{"formula": "monoclinic HfO2", "sg": "P21/c", "case": "Fe on Hf's site, net spin 4 μB at charge 0 and 5 μB at charge -1", "xc": "DD-r2SCAN", "remark": "the spin is unsure; such values missed their lab check", "vertical optical emission energy, conduction band to defect, charge 0 before capture [eV]": 4.51}